Task: estimate the HSE result for Rb2ZrO3 (Cmc21).
Answer: calculated smallest direct gap 5.14 eV

Task: estimate the r²SCAN result for SiBr2 (Pnma).
Answer: calculated Kane energy at the minimum direct band gap 1.15 eV

Task: estimate the r²SCAN result for ZnIn2SnN4 (Pmn21).
Answer: enthalpy of formation -0.09 eV per atom

Q: What does r2SCAN+rVV10, averaged at 300 K give for NiSc2RuTe2 (I-42d)?
A: The mean hole effective mass mh* is 0.43 m0.